DFT results

| crystal | space group | case | theory | remark | result |
|---|---|---|---|---|---|
| IGZO (InGaZnO4) | P2/m | vacancy–W defect pair (Vac_In–W_In), Ga and Zn ordered in rows, charge +1, spin 1/2, on the In site with 6 O at a mean 2.19 Å and the In site with 6 O at a mean 2.19 Å, about C1 symmetry, nucleus: In with 6 O at 2.07 to 2.47 Å, 4.05 Å from the atom with the most spin | DD-PBE0 on HSE06 geometries | the isotropic part lacks core polarization | A_iso(¹¹⁵In) -3.92 MHz; ¹¹⁵In dipolar hyperfine coupling T (A∥ = A_iso + 2T) 0.22 MHz |
| Sb on Nb's site in amorphous NbN | - | mean over sites | PBEsol on r2SCAN geometries | not checked against measurements; a learned potential made the glass; some hops end in hardly any well; sites were chosen for an easy hop of the host's atom | ΔE‡ for the hop into a neighboring Nb vacancy 0.71 eV; vacancy-mechanism activation energy referenced to Nb self-diffusion, ΔEm − Eb with Eb positive for attraction -1.45 eV |
| HfO2 (polar orthorhombic, No. 29) doped with Sr and W on 3.12% and 3.12% of the cation sites respectively | - | fully relaxed, one Hf30SrWO64 special quasirandom structure (SQS), single-domain, x_1 along the long axis and x_3 along P, with P referenced to fluorite | HSE06 | not checked against measurements | piezoelectric modulus d33 -1.9 pm/V; piezoelectric modulus d31 -7.7 pm/V; piezoelectric modulus d32 -1.1 pm/V; piezoelectric modulus d15 -5.2 pm/V; piezoelectric modulus d24 5.8 pm/V; clamped-film piezoelectric coefficient d33,f along c -3.93 pm/V |
| corundum (alumina) | - | C–C defect pair (C_O–C_O), charge +1, C1 symmetry, local vibrational mode: the only one, mainly a stretch of C-C | r2SCAN | - | fraction of the mode's kinetic energy on the other of the two defect C atoms 0.51; mode kinetic energy fraction on one of the two defect C atoms 0.49; tilt of the oscillation direction away from the c-axis for the other C atom of the defect complex 41 ° |
| an interstitial O2 molecule in amorphous In-Zn oxide (In:Zn = 1:1) | - | at a site beside a void where it rests at charge 0 as a triplet O2 molecule, with O bonded to In at 2.58 Å, and O bonded to Zn at 2.19 Å | HSE06 (relaxed in HSE06) | a learned potential made the glass; not checked against measurements, and a related check on crystals missed; one site in one model; includes a lasting rearrangement of the glass | charge-state transition level (−/2−) under the CBM 0.05 eV |
| the reaction Sc(MeCp)3* → Sc(cyclo[C(CH2)CHCHCHCH])(MeCp)2* + H* on Al/Sc-terminated Al3Sc(111) precovered with 2.0 (MeCp) per nm² | - | 2.03 nm² cell | harmonic transition-state theory on rev-vdW-DF2 | this method missed its lab check on clean surfaces' barriers; the surface itself rearranges; any barrier to entering the layer is left out; may be too fast, as any rise to the separated fragments isn't counted | log10 of the reactive sticking coefficient at 300 °C, neglecting site blocking by the layer -5.5 |
| LaCl3(10-10) | - | reaction La* + 3 Cl* + 2 HBr(g) → La vacancy + LaClBr2(g) + 2 HCl(g) at a top La atom (originally bonded to 8 Cl), 1.96 nm² cell | HSE06-D3(BJ)//r2SCAN+rVV10 | r2SCAN+rVV10 missed its lab check on which materials etch | overall reaction energy, normalised to the number of atoms removed 4.95 eV |
| Ru | Fm-3m | in shear on (110) along [1-10], other stresses relaxed | r2SCAN | past the first instability in r2SCAN | shear stress (true) at 14% applied shear strain 19.3 GPa; shear stress (true) at 17.5% applied shear strain 23.6 GPa; shear stress (true) at 21% applied shear strain 26.8 GPa; shear stress (true) at 24.5% applied shear strain 28.6 GPa; shear stress (true) at 26.4% applied shear strain 28.9 GPa; shear stress (true) at 28% applied shear strain 28.8 GPa |
| amorphous In-Ga-Zn oxide (In:Ga:Zn = 5:1:6) | - | O atom (bonded to 2 In and 2 Zn; 3.03 Å from the defect) at an O vacancy (charge 0; the missing O was bonded to 4 Zn; nearest metals Zn at 1.5 Å, Zn at 1.6 Å, Zn at 1.7 Å, Zn at 2.9 Å and Zn at 3.2 Å) | r2SCAN | not checked against measurements; a learned potential made the glass; with the core hole its sign may differ | O 1s XPS binding energy shift (initial-state approximation) referenced to the mean of all O sites in the defect-free film 0.04 eV; initial-state O 1s core-level shift (CLS) from the same atom's binding energy in the pristine structure -0.04 eV |
| diamond cubic Si | Fd-3m | Ge on Si's site next to interstitial Cu, charge 0, spin 1/2, about C2v symmetry, nucleus: Si with 4 Si at 2.36 Å, 4.71 Å from the atom with the most spin, mean of 2 alike | HSE06 | probably depends on the cell's size; the isotropic part lacks core polarization | ²⁹Si A-tensor principal component of least magnitude -26.4 MHz; intermediate-magnitude principal value of the ²⁹Si hyperfine tensor -26.4 MHz; silicon-29 hyperfine interaction along the principal axis of strongest coupling -27.5 MHz |
| Si2N2O | Cmc21 | Al on Si's site next to P on Si's site, in its lowest form at each charge | HSEsol | the pair may not be bound; not checked against measurements | lowest principal elastic dipole moment at charge -2 and EF = Ev (positive sign: defect expands the lattice) 6.4 eV; intermediate principal component of the defect elastic dipole in charge state -2, Fermi energy at the valence-band maximum, positive for a defect that expands the host 15.6 eV; largest principal value of the elastic dipole tensor in charge state -2 with the Fermi level at the VBM (positive for lattice expansion) 20.4 eV |
| purple plague (AuAl2) | Fm-3m | Li-for-Al substitution | PBEsol on r2SCAN geometries | not checked against measurements | solution energy of Li relative to bulk Li and bulk Al 0.20 eV |
| CoSi | P213 | free-standing 0.62 nm thick (110) film, 12 atomic layers, both faces Si-terminated and cut 0.58 Å above the next Co/Si layer, with 3.7 N atoms/nm² adsorbed in an ordered layer on the top face | PBEsol on rescaled r2SCAN geometries | this method missed its lab check on elements' work functions | work function Φ averaged over both faces 4.97 eV |
| O vacancy near the amorphous SiO2/β-Ga2O3(-201) interface | - | 1.5 Å into the amorphous SiO2 from interface 1, total charge +1, reaction: among the atoms of Si-H-Si, a step that breaks Ga-O, O-Si and Si-H and forms Ga-O, Ga-O and O-H | r2SCAN | one path at one site in one model; may include a change elsewhere in the stack; not checked against measurements | reaction energy 1.46 eV |
| amorphous Ga-Zn oxide (Ga:Zn = 2:1) | - | O atom (neighbours Ga at 1.90 Å (which has 4 O), Ga at 1.91 Å (4 O), Ga at 1.93 Å (4 O); 2.78 Å from the defect) at an O vacancy (charge 0; the missing O was bonded to 2 Ga and 1 Zn; nearest metals Ga at 1.7 Å, Zn at 1.7 Å, Ga at 2.4 Å, Ga at 3.2 Å and Ga at 3.5 Å) | LAK ΔSCF on r2SCAN geometries | not checked against measurements; a learned potential made the glass | O 1s BE shift vs. mean O BE of the defect-free film 0.86 eV |
| vtms adsorbed on Al/Cu-terminated θ-CuAl2(101) | - | vtms: vinyltrimethylsilane, SiC5H12 | RPBE//rev-vdW-DF2 | the same calculation in rev-vdW-DF2 missed its lab check | adsorption energy (negative values indicate binding) 0.17 eV; ΔEf (vs. CH4(g), SiH4(g), H2(g)) 3.85 eV |
| 4H-SiC | P63mc | As on Si's site next to vanadium (V, which isn't a vacancy) on Si's site, 4H polytype, charge +1, spin 1/2, on the hexagonal site of Si and the quasi-cubic site of Si, about Cs symmetry, nucleus: Si with 4 C at 1.86 to 1.89 Å, 3.11 Å from the atom with the most spin, mean of 2 alike | DD-PBE0 on HSE06 geometries | the isotropic part lacks core polarization | Fermi-contact hyperfine coupling a for silicon-29 -27.2 MHz; anisotropic ²⁹Si hyperfine constant b (A∥ = a + 2b) -1.79 MHz |
| tungsten (W) | Pm-3n | interstitial Cl atom, P_HCl = P_H2 = 1 bar, solid solution only, compounds not considered | RPBE on rescaled r2SCAN geometries | not checked against measurements | log10 of the chlorine solubility (atoms per host atom) at 100 °C -105.0; log10 of the chlorine solubility (atoms per host atom) at 400 °C -60.7; log10 of the chlorine solubility (atoms per host atom) at 800 °C -40.1 |
| reaction Hf(NH3)CpCl3* → Hf(NH3)CpCl2* + Cl* on Hf/N-terminated HfN(100) | - | - | harmonic transition-state theory on rev-vdW-DF2 | this method missed its lab check on barriers | common logarithm of the rate constant of the back reaction in s⁻¹ per site, at 300 °C and unit coverages 12.4 |
| borosilicate glass with four B to 15 Si (modelled as Si30B8O72) | - | one CO2 molecule, at one cell's bottleneck, in a ring of 8 Si, 2 B and 10 O atoms, centred 1.78 Å from the nearest atom of the undisturbed glass, closest contact C to O 2.39 Å, at the transition state | r2SCAN+rVV10 | the glass is a bond-switching model | harmonic vibrational frequency of the guest's highest mode with the glass atoms frozen 2410 1/cm; harmonic vibrational frequency of the guest's 2nd highest mode with the glass atoms frozen 1350 1/cm; 3rd largest harmonic wavenumber of the guest species with the host immobilized 630 1/cm; 4th highest harmonic normal-mode frequency of the gas species with the glass network fixed 620 1/cm; 5th highest harmonic normal-mode frequency of the gas species with the glass network fixed 290 1/cm; 6th highest harmonic normal-mode frequency of the gas species with the glass network fixed 250 1/cm |
| amorphous indium-gallium oxide (1:5 In:Ga) | - | O atom (bonded to 4 Ga at 1.84 to 2.21 Å), defect-free quenched configuration #8 | LAK on r2SCAN geometries | such values missed their lab check; a learned potential made the glass | oxygen-17 quadrupolar coupling C_Q -2.01 MHz |
| amorphous indium-zinc oxide (2:1 In:Zn) | - | In atom (with a share of the trapped electrons; neighbours O at 2.14, 2.21, 2.22 and 2.32 Å; nearest metal In at 2.97 Å; 3.24 Å from the defect) at interstitial H (charge -1; as a hydroxyl; nearest metals Zn at 2.5 Å, Zn at 2.6 Å, In at 2.7 Å, In at 2.8 Å and In at 2.9 Å) | HSE06 on r2SCAN geometries | such values missed their lab check, which had only other elements; a learned potential made the glass; metals trap two of the electrons, and in HSE06 such forms are almost never as stable as charge +1; includes a lasting rearrangement of the glass | C_Q (e²qQ/h) of ¹¹⁵In -213 MHz; quadrupolar asymmetry 0.67 |
| nitrided SiO2 on the polar faces of 4H-SiC | - | Si atom (bonded to 3 O at 1.64 to 1.65 Å and 1 Si at 2.48 Å; 1.4 Å from the defect's centre; 5.4 Å into the amorphous SiO2 from the interface at the C face (000-1) of 4H-SiC) at an O vacancy (charge 0; 4.3 Å into the amorphous SiO2 from the interface at the C face (000-1) of 4H-SiC) in a stack | HSE06 | one small model of the interface | ground-state intrinsic atomic orbital charge q_IAO of Si 1.39 e |
| Si_Ga defect near the interface of Si3N4 with the polar faces of GaN | - | d = 4.0 Å from interface 2 into GaN, (000-1) N-face of GaN abutting Si3N4, NN: 4 N | HISS | one site in one model; shallow levels aren't counted | equilibrium defect charge state across the full band gap of GaN 1 e |
| electron-induced loss of a singly charged chlorine cation from gas-phase GaCl2(NiPr2) leaving neutral GaCl(NiPr2) and 2 free electrons | - | - | ωB97M-V//ωB97X-D3(BJ) | not checked against measurements | minimum energy thermochemically required for the reaction at 0 K 17.35 eV |
| In | I4/mmm | body-centred tetragonal structure, in shear on (011) along [100], other stresses relaxed | r2SCAN | in r2SCAN the structure is unstable, or nearly so, even before it's strained | strain energy at 1.4% shear strain 0.1 meV atom⁻¹; strain energy at 3.5% shear strain 0.6 meV atom⁻¹; strain energy at 5.2% shear strain 1.3 meV atom⁻¹; strain energy at 6.1% shear strain 1.7 meV atom⁻¹; strain energy at 7% shear strain 2.1 meV atom⁻¹; strain energy at 7.4% shear strain 2.3 meV atom⁻¹ |
| Zn at the Σ7 (321) symmetric tilt boundary with a [-111] tilt axis in bcc molybdenum | - | dopant on Mo site, 1.08 dopant atoms/nm² | PBEsol + Landauer transport | the same calculation in r2SCAN missed its lab check on pure metals' clean boundaries; may not be converged | solute contribution to the specific grain boundary resistance 0.092 fΩ m²; specific resistance (resistance × area) 0.830 fΩ m²; average probability of electron reflection 50.6 %; ballistic Landauer conductance per unit area 0.6092 ×10¹⁵ S/m² |
| osmium (Os) | P6_3/mmc | Ca diffusion by exchange with a vacancy, replacing osmium, with an osmium-site vacancy as its partner | RPBE on r2SCAN geometries | not checked against measurements | migration barrier within the (001) plane 2.84 eV; upper bound on the barrier to 3D long-range migration, Em 3.00 eV; highest saddle-point energy for solute jumps, relative to the most stable solute–vacancy pair 0.58 eV; solute–vacancy binding energy (positive = attractive) 0.84 eV |
| vacuum-separated Hf0.5Zr0.5O2 (-111) slab containing 6 cation layers and constructed from the monoclinic structure (space group P21/c) | - | Hf and Zr in alternate planes, bare, 2 Sm on Hf sites and 1 O vacancy per 44 Å² cell, dopants in the outermost cation layer | one-shot HSE06 on r2SCAN+rVV10 orbitals and geometries | not checked against measurements | Sm solution energy with bixbyite Sm2O3 as source and monoclinic HfO2 as sink -0.446 eV per Sm |
| initially bare TiN(100), then modified (added H: 1.4 per nm²) | - | recoil ejection of TiH from the surface, kick along the outward normal to the group TiH as a whole, which has 5 Ti-N bonds to the surface and whose Ti lies 1.75 Å below the highest atom, 0.71 nm² cell at 0 K | r2SCAN | not checked against measurements | single-point removal energy of neutral TiH with no geometry optimization 8.53 eV |
| a-InGaZnO (In:Ga:Zn = 1:1:2) | - | In atom (neighbours O at 2.10, 2.12, 2.23, 2.24 and 2.26 Å; nearest metal Ga at 3.11 Å; 1.98 Å from the defect) at an O vacancy with one H 3.6 Å away (charge 0; as H on metal; the missing O was bonded to 1 In, 1 Ga and 2 Zn; the metals nearest to the vacant site are In at 2.0 Å, In at 2.0 Å, Zn at 2.1 Å, Ga at 2.6 Å and Zn at 3.3 Å) | HSE06 on r2SCAN geometries | not checked against measurements; a learned potential made the glass; it may ionize in a larger cell; this method's Ga and In couplings were 30 to 70% too small in two measured radicals; the isotropic part lacks core polarization; this form is never the stable one in HSE06 | A_iso(¹¹⁵In) 1479 MHz; ¹¹⁵In hyperfine coupling tensor principal component (smallest in magnitude) 1435 MHz; principal ¹¹⁵In hyperfine coupling constant of intermediate magnitude 1442 MHz; principal hyperfine parameter Aii of ¹¹⁵In (largest in magnitude) 1559 MHz |
| Mn substituted for Ti at the (101) twin boundary in TiSi2 (C54 structure) | - | 2.49 solute atoms per nm², with a the shortest axis and c the longest | PBEsol + Landauer transport | the same calculation in r2SCAN missed its lab check on pure metals' clean boundaries; what a magnetic solute adds depends strongly on the functional; the functionals differ on the solute's moment; may not be converged | solute contribution to the specific grain boundary resistance 1.23 fΩ m²; specific resistance (resistance × area) 2.20 fΩ m²; average probability of electron reflection 58.6 %; ballistic Landauer conductance per unit area 0.2662 ×10¹⁵ S/m² |